Task: estimate the DFT-r2SCAN result for Ag2CdMgCs2S4 (space group C222).
Answer: E_form -1.0 eV per atom

Task: estimate the DFT-r2SCAN result for RhSnTe (space group P21/c).
Answer: E_form -0.5 eV per atom

Task: estimate the rVV10 result for CuNCO (space group Cmcm).
Answer: E_form 0.3 eV per atom

Task: estimate the DFT-HSE06 result for Ti3GeN2 (space group P63/mmc) (remark: doubtful: it includes the strain energy of another functional's geometry).
Answer: E_form -1.5 eV per atom

Task: estimate the DFT-PBEsol result for PtVHf2 (space group P4/mmm).
Answer: E_form -0.5 eV per atom

Q: What does SevenNet-0 (machine-learned potential) give for ZrBa2GeO6 (space group P4/mmm)?
A: The E_form is -2.7 eV per atom.

Task: estimate the MACE-MPA-0 (machine-learned potential) result for NiCo2NbSi5 (space group P3m1).
Answer: E_form -0.4 eV per atom

Task: estimate the r2SCAN-L result for Ga2CoFe4 (space group R-3m) (remark: doubtful: it includes the strain energy of another functional's geometry).
Answer: E_form -0.1 eV per atom

Q: What does RPA@PBEsol give for FeMnNbHf (space group F-43m) (remark: doubtful: it includes the strain energy of another functional's geometry)?
A: The E_form is -0.2 eV per atom.

Task: estimate the DFT (LDA) result for Mg4CdSeTe4 (space group Imm2).
Answer: E_form -0.8 eV per atom

Task: estimate the DFT-r2SCAN result for Ni9MoSb2 (space group P4/mmm).
Answer: E_form 0.0 eV per atom

Task: estimate the DFT-PBEsol result for BaCa2Zn2MgCd (space group R3m).
Answer: E_form -0.1 eV per atom

Task: estimate the DFT-r2SCAN result for BiNaRb2 (space group P63/mmc).
Answer: E_form -0.5 eV per atom

Q: What does DFT (LDA) give for Sn2InCo4Sb (space group I4/mmm)?
A: The E_form is 0.3 eV per atom.

Task: estimate the DFT (LDA) result for GaReMoC (space group P-3m1) (remark: doubtful: it includes the strain energy of another functional's geometry).
Answer: E_form 0.1 eV per atom

Task: estimate the HSE06+D3(BJ) result for RbAs4N3O6 (space group P6/mmm) (remark: doubtful: it includes the strain energy of another functional's geometry).
Answer: E_form -1.0 eV per atom

Q: What does DFT-HSE06 give for CdMg4S3Se2 (space group R3m) (remark: doubtful: it includes the strain energy of another functional's geometry)?
A: The E_form is -1.3 eV per atom.

Q: What does DFT-HSE06 give for Al2Cu4Ni (space group R-3m)?
A: The E_form is -0.2 eV per atom.

Task: estimate the r2SCAN-L result for RuTi4 (space group I4/m) (remark: doubtful: it includes the strain energy of another functional's geometry).
Answer: E_form -0.3 eV per atom

Q: What does DFT-PBEsol give for InAuCo (space group Imma)?
A: The E_form is 0.1 eV per atom.

Q: What does DFT-r2SCAN give for Co4Pd4Si3Ge (space group Pm)?
A: The E_form is -0.3 eV per atom.

Task: estimate the PET-OMAD-S (machine-learned potential) result for Ga2AgPSe2 (space group I-4m2).
Answer: E_form -0.4 eV per atom

Task: estimate the DFT-r2SCAN result for AlVNi2 (space group Fm-3m).
Answer: E_form -0.4 eV per atom

Task: estimate the MACE-MPA-0 (machine-learned potential) result for V4C2SnGe (space group P-6m2).
Answer: E_form -0.4 eV per atom

Q: What does DFT-PBEsol give for Cs6TaNbSe8 (space group P-43m)?
A: The E_form is -1.1 eV per atom.

Q: What does MACE-MPA-0 (machine-learned potential) give for Mn5Ge (space group R32) (remark: not the ground state)?
A: The E_form is -0.1 eV per atom.

Task: estimate the SevenNet-0 (machine-learned potential) result for Ta2NaRbO6 (space group Amm2).
Answer: E_form -2.6 eV per atom

Task: estimate the RPA@r2SCAN result for Cu2SrS2 (space group P-3m1).
Answer: E_form -1.2 eV per atom

Q: What does r2SCAN-L give for Mg4IrCu3 (space group P4/mmm)?
A: The E_form is -0.2 eV per atom.

Q: What does MS2 give for In2Au2Sb (space group P-3m1) (remark: doubtful: it includes the strain energy of another functional's geometry)?
A: The E_form is -0.1 eV per atom.

Q: What does DFT-r2SCAN give for PtCo2Mo (space group I4/mmm) (remark: doubtful: it includes the strain energy of another functional's geometry)?
A: The E_form is 0.0 eV per atom.

Task: estimate the DFT-PBEsol result for Hg3K2FrSb2 (space group R-3m).
Answer: E_form -0.2 eV per atom